1. a free-standing (112) film of 8 cation layers cut from tetragonal (P42/nmc) ZrO2, indexed on a 3.6 × 3.6 × 5.2 Å cell, with 3 HCl taken up on each face per 37 Å² cell: one-shot HSE06 on r2SCAN+rVV10 orbitals and geometries (remark: this method missed its lab check; it may have no barrier to the lower form; sensitive to the arrangement of H; only metastable; the k-mesh can miss a band edge) ionisation energy (from the bulk band edge, mean of both faces) 9.51 eV
2. slab model of the monoclinic HfO2 (001) surface (P21/c, free-standing, 6 cation layers), after adsorption of 3 H2O per 26 Å² on each of the two surfaces: HSE06 on r2SCAN+rVV10 geometries (remark: this method missed its lab check; some molecules are loosely bound and turn easily; sensitive to the arrangement of H; the k-mesh can miss a band edge) ionisation energy (from the bulk band edge, mean of both faces) 7.75 eV
3. slab model of the monoclinic Hf0.5Zr0.5O2 (001) surface (P21/c, free-standing, 6 cation layers), alternating Hf and Zr planes, 1 HF adsorbed per 27 Å² cell on each surface: one-shot HSE06 on r2SCAN+rVV10 orbitals and geometries (remark: this method missed its lab check; sensitive to the arrangement of H; the k-mesh can miss a band edge) ionisation energy (from the bulk band edge, face with the higher vacuum level) 8.61 eV, ionisation energy (from the bulk band edge, face with the lower vacuum level) 8.51 eV